diffusion of the pair of substitutional S and a vacancy on Al sites along the coincidence interface of Al-terminated θ-CuAl2(001) with TiN(001), coincidence-site match of 1:4 surface cells, θ = 0°, TiN strain 0.3%, 0.3% by PBEsol (remark: the same calculation in r2SCAN missed its lab check; an idealized interface) → [010] migration barrier 1.08 eV, [$\bar{1}$00] migration barrier 1.08 eV, lowest-direction migration energy relative to bulk 0.22 eV, migration barrier in the easiest direction minus the bulk's, plus the segregation energy -0.31 eV
TiSi2 in Cmcm, V migration by the vacancy mechanism, on Ti's site, paired with a vacancy of Ti, axes a < c < b by RPBE on r²SCAN geometries (remark: not checked against measurements; an upper bound; activation energies built on it missed their lab check) → migration barrier E$_m$ (∥ [001]) 4.53 eV, upper bound on the migration barrier within the (010) plane 5.11 eV, upper-bound activation energy for migration in three dimensions 6.07 eV, highest transition-state energy among the impurity hops, referenced to the ground-state impurity–vacancy complex 4.36 eV
in-plane migration of the substitutional Zn plus Al-site vacancy pair along the Σ3 (112)[1$\bar{1}$0] symmetric tilt boundary of IrAl with the CsCl structure by r2SCAN (remark: not checked against measurements) → [1$\bar{1}$0] migration barrier 2.25 eV, [11$\bar{1}$] migration barrier 3.05 eV, lowest-direction migration energy relative to bulk -0.33 eV, migration barrier in the easiest direction minus the bulk's, plus the segregation energy 0.05 eV
W (tungsten) in Pm$\bar{3}$n, Nb diffusing by the vacancy mechanism, on the W sublattice, in a pair with one W vacancy by optB86b-vdW on r²SCAN geometries (remark: not checked against measurements) → migration barrier E$_m$ (∥ [100]) 2.98 eV, upper-bound activation energy for migration in three dimensions 3.17 eV, highest transition-state energy among the impurity hops, referenced to the ground-state impurity–vacancy complex 0.87 eV, solute–vacancy binding energy (positive = attractive) 0.12 eV
IrSi (iridium monosilicide) in Pnma, Sb diffusing by the vacancy mechanism, Si sublattice, paired with V_Si, lattice parameters b < a < c by RPBE on r²SCAN geometries (remark: not checked against measurements; an upper bound; activation energies built on it missed their lab check) → migration barrier E$_m$ (∥ [010]) 1.41 eV, upper-bound activation energy for migration in three dimensions 2.92 eV, highest transition-state energy among the impurity hops, referenced to the ground-state impurity–vacancy complex 1.24 eV
TaC (tantalum monocarbide) in Fm$\bar{3}$m, interstitial Sn ($\mathrm{Sn_{i}}$) diffusion by PBEsol on r²SCAN geometries (remark: not checked against measurements) → activation energy for migration in three dimensions 4.12 eV, dissolution energy of Sn at the rate-limiting saddle point (reference: bulk tin) 16.98 eV, energy cost of the true interstitial over the most stable form, where it replaces a host atom on its site 2.66 eV, migration barrier for purely interstitial diffusion, without occupying a host lattice site 1.46 eV
isolated W adatom on C11b-phase WSi$_2$(101) with Si surface termination, non-reconstructed surface, lowest-γ termination by r2SCAN (remark: this method missed its lab check on pure metals' adatoms; a lower path may exist; uses lower magnetic states in which it wasn't relaxed; this ideal face wouldn't be stable in equilibrium) → diffusion barrier E$_m$ perpendicular to [010] 1.96 eV
Al$_3$Ni$_5$ in Cmmm, Al interstitial ($\mathrm{Al_{i}}$), with b the longer of the a and b axes by r2SCAN (remark: this method missed its lab check on diffusion in compounds; its lowest form is Al on Ni's site plus Ni interstitial; a lower path may exist; the path runs obliquely to this direction) → migration energy E$_m$ (∥ b) 1.52 eV, total diffusion barrier along the b axis including defect formation, at stoichiometry and 300 °C 5.59 eV
WC in P-6m2, Au migration by the vacancy mechanism, on C's site, paired with a vacancy of C by RPBE on r²SCAN geometries (remark: not checked against measurements; an upper bound; activation energies built on it missed their lab check) → migration energy in the (001) plane 3.77 eV, upper-bound activation energy for migration in three dimensions 4.60 eV, highest transition-state energy among the impurity hops, referenced to the ground-state impurity–vacancy complex 1.82 eV
theta-aluminium oxide in C2/m, interstitial Pt ($\mathrm{Pt_{i}}$) diffusion, path: the lowest for long-range travel along one line, charge 0 by r2SCAN (remark: not checked against measurements) → migration energy barrier 0.93 eV, activation volume for migration (positive when the barrier increases with pressure) 2.1 Å^3, slope of migration energy vs. tensile biaxial strain in the (001) plane -48 meV/%, strain derivative of the migration barrier for uniaxial stress along [100] (tensile strain positive) -15 meV/%
Mo$_2$C (dimolybdenum carbide) in Pbcn, Rh diffusing by the vacancy mechanism, on the Mo site, paired with a V_Mo, axes a < c < b by RPBE on r²SCAN geometries (remark: not checked against measurements; activation energies built on it missed their lab check) → migration barrier E$_m$ (∥ [001]) 2.75 eV, upper bound on the migration barrier within the (010) plane 2.81 eV, upper-bound activation energy for migration in three dimensions 2.96 eV
in-plane migration of the substitutional Zn plus Ni-site vacancy pair along the Σ3 (112)[1$\bar{1}$0] symmetric tilt boundary of NiAl with the CsCl structure by RPBE (remark: not checked against measurements; a path might leave an antisite behind; a lower path may exist) → [1$\bar{1}$0] migration barrier 2.15 eV, [11$\bar{1}$] migration barrier 2.71 eV, lowest-direction migration energy relative to bulk -0.27 eV, migration barrier in the easiest direction minus the bulk's, plus the segregation energy -0.73 eV